Computed values

underdense amorphous InGaZnO$_{4}$ of density 5.24 g/cm³, O atom (bonded to 4 In at 2.11 to 2.25 Å), defect-free, quenched sample 2 by LAK on r2SCAN geometries (remark: such values missed their lab check; a learned potential made the glass) -> quadrupole coupling C_Q of ¹⁷O -2.12 MHz
F/Si$_{0.5}$Ge$_{0.5}$(100)-(2×1) at a coverage of one F on each dimer atom, etch step (*Si)2SiF2 + HF(g) → (*Si)SiF3 + *SiH (HF breaking the Si-Si back bond; once the site has reacted with 1 F2), at the Si that starts bonded to F at 1.59, F at 1.59, Si at 2.33 and Si at 2.34 Å, whose 2.34 Å bond breaks, 1.22 nm² cell by HSE06-D3(BJ)//r2SCAN+rVV10 (remark: not checked against measurements; one random arrangement of the alloy) -> adsorption energy before reaction (negative if bound) -0.40 eV, reaction energy (from the separated reactants to the product) -1.05 eV
reaction HfI$_{4}$(g) + SiH$_{4}$(g) → Hf(SiH$_{3}$)I$_{3}$(g) + HI(g) by PBE0-D3(BJ)//ωB97X-D3(BJ) (remark: not checked against measurements) -> reaction enthalpy at 298 K 181.8 kJ/mol
clean (110) facet of Mo, reaction MoOCl4 → MoOCl3* + Cl* at a full inhibitor layer of 3-hexyne (bound by hexyne → C6H9* + ½ H2; 3.3 per nm²), 1.54 nm² cell by rev-vdW-DF2//r2SCAN+rVV10 (remark: not checked against measurements; a product has no bond to the surface, and might desorb) -> reaction energy (from the separated reactants to the adsorbed products) -1.80 eV
β-Ga$_{2}$O$_{3}$ in C2/m, $\mathrm{Bi_{Ga}}$ center, in its lowest form at each charge by HSE06 (remark: not checked against measurements) -> change in formation energy at a hydrostatic volume change of -1.5% (charge 0) 292 meV, change in formation energy at a hydrostatic volume change of +1.5% (charge 0) -287 meV, change in formation energy at -2% biaxial strain in the (001) plane (charge 0) 586 meV, change in formation energy at +2% biaxial strain in the (001) plane (charge 0) -606 meV, change in formation energy at -1% strain under uniaxial stress along [100] (charge 0) 61 meV, change in formation energy at +1% strain under uniaxial stress along [100] (charge 0) -61 meV
amorphous In-Ga-Zn oxide (In:Ga:Zn = 3:1:2), In atom (bonded to 5 O at 2.04 to 2.23 Å), defect-free, quenched sample 3 by r2SCAN with semicore states (remark: such values missed their lab check, which had only other elements; a learned potential made the glass) -> quadrupole coupling C_Q of ¹¹⁵In 408 MHz
polar orthorhombic Hf$_{0.5}$Zr$_{0.5}$O$_{2}$ (space group 29) with a cation-site Ti fraction of 12.5%, (001) film at 0% biaxial strain, one quasi-random Hf14Zr14Ti4O64 cell by r2SCAN+rVV10 -> volume per cation site 32.94 Å³, mean polar displacement of the anions from their fluorite sites 0.275 Å, mean in-plane stress (positive if tensile) -0.1 GPa
pristine NiSi(010) in the Pnma setting with b as the smallest lattice parameter, surface Si atom (bonded to 6 Ni and Si; 1.7 Å below the surface's top heavy atom; one of 8 alike) by RPBE ΔSCF on r2SCAN+rVV10 geometries (remark: its lab check passed, but had no case like this; the thin slab distorts; the surface is metastable, as it has a lower form) -> core-level Si 2p3/2 binding energy (from the Fermi level, calibrated to one measured line) 99.46 eV, core-level Si 2p3/2 binding-energy shift (relative to the substrate's own line) -0.22 eV
gas-phase dissociative electron attachment e⁻ + TiCl4(SMe2) → TiCl3(SMe2)⁻ + Cl by B2GP-PLYP-D3(BJ)//ωB97X-D3(BJ) (remark: not checked against measurements) -> thermochemical threshold energy at 0 K 1.89 eV
am-HfO$_{2}$ with a surface OH concentration of 6.7 per nm², O atom (bonded to H and C, and to Hf of the surface; donating an H bond to O) of intact adsorbed BuOH, coverage 0.84 per nm² by r2SCAN ΔSCF on r2SCAN+rVV10 geometries (remark: its lab check passed, but had no case like this; one small patch, and a learned potential made the glass) -> core-level O 1s binding energy (from the vacuum level of the adsorbate-free surface, calibrated to one measured line) 537.50 eV, core-level O 1s binding-energy shift (relative to the substrate's own line) 3.15 eV, initial-state part of the O 1s shift (relative to the substrate's own line) 1.75 eV, final-state (screening) part of the O 1s shift (relative to the substrate's own line) 1.40 eV
acid dissociation [VO$_{2}$(H$_{2}$O)$_{4}$]⁺ ⇌ [VO(OH)$_{3}$] + 2 H$_{2}$O + H⁺ in water by LC-ωPBE-D3(BJ)/SMD//B3LYP-D4 with no outer waters and a literature proton hydration energy (remark: the same calculation in ωB97M-V/SMD missed its lab check; the method's mean absolute error on like measurements is 4.1 log units) -> pKa at 25 °C -8.9
HfZrO4 in Cmmm, C on Zr's site by r2SCAN with HSE06 band edges -> lowest stable charge -2 e
S substituting for Al at the coincidence interface of Al-terminated θ-CuAl2(001) with TiN(001), one solute atom per 0.72 nm², matched at 1:4 surface cells, rotated by 0°, TiN strained by 0.3% and 0.3% by r2SCAN (remark: not checked against measurements; an idealized interface, with no sites tried inside the TiN; the solute relaxes over 1 Å off that site) -> segregation energy from a substitutional site in bulk CuAl2 (negative if bound) (most stable site) -0.38 eV
Al adatom (single) on Al(111), top layer Al_3In in composition by transition-state theory on RPBE with r2SCAN+rVV10's prefactor (remark: not checked against measurements; the added element's arrangement is assumed) -> rate per path of hopping in the easiest direction (25 °C) 9000 s⁻¹, rate per path of hopping in the easiest direction (100 °C) 440000 s⁻¹, rate per path of hopping in the easiest direction (250 °C) 3.8e+07 s⁻¹, rate per path of hopping in the easiest direction (400 °C) 4.4e+08 s⁻¹
dissociation of the gas-phase dimer (NbF$_{5}$)2 into two NbF$_{5}$ monomers by B2GP-PLYP-D3(BJ)//ωB97X-D3(BJ) (remark: not checked against measurements) -> bond dissociation energy at 0 K 1.08 eV
polar orthorhombic (Pca21) ZrO2 with Sc on 6.25% of the cation sites and compensating vacancies on 1.56% of the O sites, (111) film at -2% biaxial strain, one quasi-random Zr30Sc2O63 cell, uniform polarization reversal through the tetragonal structure by LDA (remark: the same calculation in r2SCAN+rVV10 missed its lab check; probably an upper bound; real films switch at far lower fields) -> intrinsic coercive field from the path's steepest slope (forward) 8.5 MV/cm, intrinsic coercive field from the path's steepest slope (backward) 10.2 MV/cm
gas-phase dissociation InCl3(PMe3) → InCl3 + PMe3 by ωB97M-V//ωB97X-D3(BJ) (remark: not checked against measurements) -> bond dissociation energy at 0 K 1.48 eV
Si(110), with one H on each top Si atom, after adsorbing 3.2 HCl per nm², removal of one surface atom as SiHCl2(g), 1.25 nm² cell by HSE06//r2SCAN+rVV10 (remark: not checked against measurements; a rebuilt layer, which a real surface needn't reach; an upper bound) -> removal energy (at the easiest site found, with any ligands taken from the surface) 2.48 eV
yttrium interstitial in amorphous SiO$_{2}$, charge +1, Fermi level at mid-gap, mean over cells' lowest sites by r2SCAN (remark: not checked against measurements; a learned potential made the glass) -> solution energy (against bulk Y) -1.31 eV, solution energy (against a free Y atom) -5.43 eV
zinc-blende AlP, $\mathrm{Be_{Al}}$ center, charge -1 by r2SCAN -> distance from Be to P (the 4 nearest P) 2.23 Å, stretching force constant between Be and P (the 4 nearest P) 3.4 eV/Å²
antiparallel HfS$_{2}$ homobilayer switching from AbC AcB to AbC BaC stacking by interlayer sliding, at +4% biaxial strain, sites lettered from the bottom, anions in capitals by r2SCAN+rVV10 (remark: not checked against measurements) -> energy of a shear domain wall (Frenkel-Kontorova model) 0.667 eV/nm, energy of a tensile domain wall (Frenkel-Kontorova model) 0.998 eV/nm, width of a tensile domain wall (Frenkel-Kontorova model) 7.02 nm
indium zinc oxide (amorphous, 2 In per 1 Zn), O atom (bonded to 4 In at 2.14 to 2.33 Å), defect-free, quenched sample 2 by HSE06 on r2SCAN geometries (remark: such values missed their lab check; a learned potential made the glass) -> quadrupole coupling C_Q of ¹⁷O 1.42 MHz
extra K atom in OSG (SiCOH) in which one quarter of the bridges are CH$_{2}$, Fermi level at mid-gap by DD-PBE0 on r2SCAN geometries (remark: not checked against measurements; the glass is a bond-switching model) -> most stable charge state 1 e
gaseous NiCl2(C2H4), name: dichloro(ethylene)nickel by binary-encounter-Bethe (BEB) theory on Hartree-Fock orbitals with an ωB97M-V threshold (remark: not checked against measurements; Hartree-Fock's electronic state may differ from DFT's) -> total electron-impact ionization cross section at 100 eV 13.3 Å², total electron-impact ionization cross section at 200 eV 10.8 Å², total electron-impact ionization cross section at 500 eV 6.53 Å², total electron-impact ionization cross section at 1000 eV 4.04 Å²